First-principles data

Crystal & System & Functional & Remark & Result \\
\hline
a-InGaZnO$_{4}$ & Ru$_{\mathrm{i}}$ center, mean of the individual site values & HSE06 & this method failed its lab check; a learned potential made the glass & effective correlation energy U (charge +2) 1.01 eV \\
a-ZrSiO$_{4}$ & V$_{\mathrm{O}}$ center, mean of the individual site values & HSE06 & this method failed its lab check; a learned potential made the glass; only 3 of 6 sites gave a value & effective correlation energy U (charge 0) 1.53 eV; effective correlation energy U (charge -1) 0.31 eV \\
amorphous Al2O3 & Si on O's site, mean over sites & HSE06 & this method failed its lab check; a learned potential made the glass & effective correlation energy U (charge +1) -0.28 eV; effective correlation energy U (charge 0) 1.56 eV; effective correlation energy U (charge -1) -0.65 eV \\
a-ZrO$_{2}$ & vanadium dopant on a zirconium site, mean of the individual site values & HSE06 & this method failed its lab check; a learned potential made the glass & effective correlation energy U (charge 0) 0.90 eV; effective correlation energy U (charge -1) 1.56 eV \\
amorphous AlN & Si on Al's site, mean over sites & HSE06 & this method failed its lab check in oxides; a learned potential made the glass; only 2 of 6 sites gave a value & effective correlation energy U (charge 0) -1.03 eV \\
amorphous WO3 & Sb on W's site, mean over sites & HSE06 & this method failed its lab check; a learned potential made the glass & effective correlation energy U (charge -2) -1.44 eV \\
a-HfO$_{2}$ & Cl$_{\mathrm{O}}$ center, mean of the individual site values & HSE06 & this method failed its lab check; a learned potential made the glass; only 3 of 6 sites gave a value & effective correlation energy U (charge 0) -0.08 eV \\
amorphous GeO2 & holes trapped by the film itself, mean over sites & HSE06 & this method failed its lab check; a learned potential made the glass & effective correlation energy U (charge +1) -0.40 eV \\
amorphous HfSiO4 & Nb on Hf's site, mean over sites & HSE06 & this method failed its lab check; a learned potential made the glass & effective correlation energy U (charge 0) 0.98 eV \\
a-Nb$_{2}$O$_{5}$ & Ag$_{\mathrm{Nb}}$ center, mean of the individual site values & HSE06 & this method failed its lab check; a learned potential made the glass; only 3 of 6 sites gave a value & effective correlation energy U (charge -3) 0.46 eV \\